Simulation summary

Calculations on cubic TiN(100) deposited on orthorhombic TiP2S6(110) with r²SCAN+rVV10 (remark: this method failed a lab check: work of separation) yield an ideal work of separation of 0.813 J m⁻².
With r²SCAN+rVV10, we obtain for rhombohedral Ba2NF(10-14) deposited on tetragonal InGaAs2(100) [zincblende (110)] an ideal work of separation of 0.833 J m⁻², a smallest cross-interface atomic separation of 2.17 Å and an interface dipole potential of -2.57 eV.
Calculations on I-42d AgInTe2(001) on C2/c Y2SiO5(10-1) with r²SCAN+rVV10 yield an ideal work of separation of 0.633 J m⁻², a smallest cross-interface atomic separation of 2.06 Å and an interface dipole potential of 0.330 eV.
Calculations on rhombohedral Sb(01-15) deposited on grossite CaAl4O7(11-1) with r²SCAN+rVV10 (remark: this method failed a lab check: work of separation) yield an ideal work of separation of 0.389 J m⁻².
With r²SCAN+rVV10, we obtain for Pd(001) bonded to Bi2O3(−101) (remark: this method failed a lab check: a work of adhesion's change between two substrates) an ideal work of separation of 1.21 J m⁻², a work of adhesion Wad (at most 2γ_metal) of 1.21 J m⁻² and an angle of contact of 115 degrees.
With r²SCAN+rVV10, we obtain for Cmce Ga(111) on Cmcm NaAlF4(010) (remark: this method failed a lab check: work of separation) an ideal work of separation of 0.254 J m⁻².
With r²SCAN+rVV10, we obtain for Fm-3m NiSi2(111) on P-4m2 AlInP2(112) [zincblende (110)] (remark: this method failed a lab check: work of separation) an ideal work of separation of 1.36 J m⁻².
With r²SCAN+rVV10, we obtain for fcc Cu(110) deposited on cubic CsBr(110) (remark: this method failed a lab check: work of separation) an ideal work of separation of 0.507 J m⁻².
With r²SCAN+rVV10, we obtain for Pb(111) on Al-ended Nb2AlC(0001) (211 MAX structure) an ideal work of separation of 1.60 J m⁻², a work of adhesion Wad (at most 2γ_metal) of 0.931 J m⁻², an angle of contact of 0 degrees and an interfacial separation of 2.54 Å.
Calculations on orthorhombic CuTe(001) deposited on cubic TiC(100) with r²SCAN+rVV10 yield an ideal work of separation of 0.506 J m⁻², a smallest cross-interface atomic separation of 3.08 Å and a work function difference (CuTe minus TiC) of -0.0720 eV.
With r²SCAN+rVV10, we obtain for Fm-3m PbS(100) on Pnma Sr2Si(001) an ideal work of separation of 1.03 J m⁻², a smallest cross-interface atomic separation of 2.85 Å and an interface dipole potential of 1.09 eV.
Calculations on rhombohedral Bi3Se4(0001) deposited on ilmenite-type CaSnO3(0001) with r²SCAN+rVV10 (remark: this method failed a lab check: work of separation) yield an ideal work of separation of 0.317 J m⁻².
Calculations on orthorhombic ThS2(011) deposited on tetragonal BaTiO3(110) with r²SCAN+rVV10 yield an ideal work of separation of 1.49 J m⁻², a smallest cross-interface atomic separation of 2.14 Å and an interface dipole potential of 1.23 eV.
With r²SCAN+rVV10, we obtain for I4/mmm Gd2BiO2(103) on R-3m PtCoO2(01-12) an ideal work of separation of 1.53 J m⁻², a smallest cross-interface atomic separation of 1.92 Å and a work function difference (Gd2BiO2 minus PtCoO2) of -1.13 eV.
Calculations on rhombohedral RbNdS2(0001) deposited on cubic Ge(110) with r²SCAN+rVV10 yield an ideal work of separation of 0.269 J m⁻², a smallest cross-interface atomic separation of 3.59 Å and an interface dipole potential of -2.65 eV.
Calculations on tetragonal Sr2ZnN2(001) deposited on cubic SrTiO3(100), fit 3 with r²SCAN+rVV10 yield an ideal work of separation of 2.83 J m⁻², a smallest cross-interface atomic separation of 2.04 Å and an interface dipole potential of -3.82 eV.
Calculations on cubic SrO(100) deposited on orthorhombic CsPbBr3(010) with r²SCAN+rVV10 yield an ideal work of separation of 0.579 J m⁻², a smallest cross-interface atomic separation of 2.24 Å and an interface dipole potential of -1.69 eV.
Calculations on tetragonal Ta2Ni(110) deposited on tetragonal ZrO2(001) with r²SCAN+rVV10 (remark: this method failed a lab check: work of separation) yield an ideal work of separation of 3.07 J m⁻².
Calculations on cubic TaIr3(100) deposited on C15 NdMg2(100) with r²SCAN+rVV10 yield an ideal work of separation of 3.95 J m⁻², a smallest cross-interface atomic separation of 2.66 Å and a work function difference (TaIr3 minus NdMg2) of 1.91 eV.
Calculations on fcc Ag(111) deposited on hexagonal Na3As(10-10), fit 2 with r²SCAN+rVV10 (remark: this method failed a lab check: work of separation) yield an ideal work of separation of 0.690 J m⁻².
With r²SCAN+rVV10, we obtain for rock-salt LiF(100) deposited on orthorhombic FeP2(101) an ideal work of separation of 0.390 J m⁻², a smallest cross-interface atomic separation of 2.89 Å and an interface dipole potential of -0.742 eV.
Calculations on monoclinic Y2MoO6(100) deposited on orthorhombic GeS(001) with r²SCAN+rVV10 yield an ideal work of separation of 0.365 J m⁻², a smallest cross-interface atomic separation of 2.06 Å and an interface dipole potential of -0.404 eV.
Calculations on trigonal SrZn2P2(10-11) deposited on cubic SrTiO3(100) with r²SCAN+rVV10 yield an ideal work of separation of 1.21 J m⁻², a smallest cross-interface atomic separation of 2.32 Å and an interface dipole potential of -0.226 eV.
Calculations on Fm-3m KF(100) on P21/m HfSe3(001) with r²SCAN+rVV10 yield an ideal work of separation of 0.227 J m⁻², a smallest cross-interface atomic separation of 3.26 Å and an interface dipole potential of -0.470 eV.
With r²SCAN+rVV10, we obtain for rhombohedral BiFeO3(11-20) deposited on cubic SrTiO3(110) an ideal work of separation of 2.72 J m⁻², a smallest cross-interface atomic separation of 1.91 Å and an interface dipole potential of 0.597 eV.
With r²SCAN+rVV10, we obtain for cubic Ge(100) deposited on L-Mg2NF(100), fit 4 an ideal work of separation of 0.995 J m⁻², a smallest cross-interface atomic separation of 1.96 Å and an interface dipole potential of 1.76 eV.
With r²SCAN+rVV10, we obtain for Pm-3m ScF3(110) on Fd-3m Si(100), fit 4 an ideal work of separation of 0.911 J m⁻², a smallest cross-interface atomic separation of 1.72 Å and an interface dipole potential of 0.370 eV.
With r²SCAN+rVV10, we obtain for cubic Cu3Au(100) deposited on orthorhombic Sr2Si(001), fit 2 (remark: this method failed a lab check: work of separation) an ideal work of separation of 1.85 J m⁻².
With r²SCAN+rVV10, we obtain for P-62m Pd2Si(10-10) on Fm-3m PaN(110) an ideal work of separation of 2.78 J m⁻², a smallest cross-interface atomic separation of 2.48 Å and a work function difference (Pd2Si minus PaN) of 1.90 eV.
With r²SCAN+rVV10, we obtain for tetragonal BaTiO3(110) deposited on orthorhombic BaB2Se6(001) an ideal work of separation of 0.425 J m⁻², a smallest cross-interface atomic separation of 2.67 Å and an interface dipole potential of -1.07 eV.
Calculations on Cmcm InVO4(011) on P63mc ZnO(11-20) with r²SCAN+rVV10 yield an ideal work of separation of 1.05 J m⁻², a smallest cross-interface atomic separation of 1.99 Å and an interface dipole potential of 1.03 eV.
Calculations on I41md TaP(101) on Pnma CoB(001) with r²SCAN+rVV10 yield an ideal work of separation of 3.84 J m⁻², a smallest cross-interface atomic separation of 2.00 Å and a work function difference (TaP minus CoB) of -0.217 eV.